compound; symmetry; case; theory; remark; result
orthorhombic CuScCaS₂Te; Cmcm; Te_Cu⁰ center, 36 atoms per supercell, pure elements as reference; GGA-PBEsol; doubtful: the cell, or its vacuum, may be too small for this result; energy of formation 3.39 eV
tetragonal PdTi₂Si₂; P4/mbm; -; GGA-PBEsol; -; lowest zone-center optical phonon frequency (negative if imaginary) 110.9 cm⁻¹
purple plague (AuAl₂); Fm3̄m; Mg_Al center, on 1 of 32 sublattice sites; PET-OMat-S (machine-learned potential); -; substitution energy E_sub 0.02 eV
monoclinic PbTi₄SiN₂; P2/m; -; GGA-PBEsol; doubtful: the cells may differ in a second way, such as a distortion that only some of them made, so their differences needn't come from the stated change; "density of states within about 0.4 eV of the Fermi energy 0.659 states/eV per atom; energy relative to the composition-weighted average of Ti₂PbN and Ti₂SiN in their R3̄m forms 45.62 meV per atom"
tetragonal Sn₃GaIn₁₂; P4/mmm; V_In⁰ center (site 5 of 5), 32-atom host supercell; LDA; -; density of states within about 0.4 eV of the Fermi energy 0.498 states/eV per atom
RhPtPd4; C2/m; (001) surface, 4.2 Å film; HSE; -; vacuum work function 5.21 eV
trigonal Ca₃Pd₉B₂Sn; P3̄m1; Cd_Ca center (12-fold site), on 1 of 6 sublattice sites; GGA-PBEsol; -; substitution energy E_sub 1.10 eV
orthorhombic Cd₂Tl₃I₇; Pbam; (010)-oriented surface, 22.1 Å thin film; LDA; -; electron affinity (EA) 4.05 eV
rhombohedral lead metastannate; R3̄; Bi_Sn center, on 1 of 8 sublattice sites; GGA-PBEsol; -; substitution energy E_sub 2.83 eV
tetragonal Co₄FeCuSe₈; I4̄m2; V_Se⁰ center (next to 3 Co and 1 Fe), 28 atoms per supercell, pure elements as reference; r²SCAN; not the ground state; energy of formation 2.65 eV
orthorhombic CdBeSe₂; Pmn2₁; -; GGA-PBEsol; -; E_form -0.63 eV atom⁻¹
Hf2TiCrN4; I-4m2; Fe substituting for Cr, 1 in 4; r2SCAN+rVV10; -; "density of states within about 0.4 eV of the Fermi energy 0.359 states/eV per atom; spin polarization near E_F 8.86 %; largest on-site spin moment 3.220 μ_B"
orthorhombic Co₄Zr₂HfSi₄; Imm2; -; r²SCAN; -; E_form -0.78 eV atom⁻¹
ordered InSe₀.₂₅S₀.₇₅; -; two-dimensional (2D) nanosheet; GGA-PBEsol; -; hole conductivity effective mass (directional harmonic mean) 3.931 mₑ
monoclinic ordered Ga₀.₂₅Al₀.₇₅As₀.₆₂₅Sb₀.₃₇₅; Cm; As_Ga⁰ center (next to 2 As and 2 Sb), 32-atom host supercell; LDA; -; "net spin magnetic moment per cell 0.000 μ_B; largest on-site spin moment 0.000 μ_B"
orthorhombic aluminum arsenate; Cmmm; (100)-oriented surface, 6.0 Å thin film; vdW-DF3-opt1; -; E_vac − E_VBM 8.12 eV
cubic SnAu₄Mg₃; Im3̄m; Sb_Sn center, on 1 of 4 sublattice sites; TM; doubtful: it includes the strain energy of another functional's geometry; substitution energy E_sub 0.54 eV
monoclinic ordered Y₄CSe₁.₅S₀.₅; C2/m; -; OFR2; -; density of states within about 0.4 eV of the Fermi energy 0.560 states/eV per atom
tetragonal Zn₂AgMg; I4̄m2; -; r²SCAN; -; "density of states within about 0.2 eV of the Fermi energy 0.229 states/eV per atom; average band velocity magnitude at E_F 11.63 10⁵ m/s"
orthorhombic Sr₃PSb; Pmmn; -; HLE17; -; electron band mass 0.64 mₑ
orthorhombic SnPb₄Se₂Te₃; Imm2; (010)-oriented surface, 12.6 Å thin film; HSE; -; E_vac − E_VBM 4.62 eV
rhombohedral Y₈As₃Te₄Se; R3̄m; Teᵢ⁰ center, 32 atoms per supercell, pure elements as reference; MACE-MPA-0 (machine-learned potential); -; energy of formation 3.05 eV
hexagonal SnCuY₃S₇; P6₃; Se_S center (site 1 of 3), on 1 of 14 sublattice sites; HSE; -; "theoretical largest gap near E_F 2.600 eV; theoretical E_LUMO − E_HOMO 2.600 eV"
tetragonal ordered Mg₀.₅Cd₀.₂₅Hg₀.₂₅Te; I4̄; -; HSE; -; "theoretical largest gap near E_F 1.898 eV; theoretical E_LUMO − E_HOMO 1.898 eV"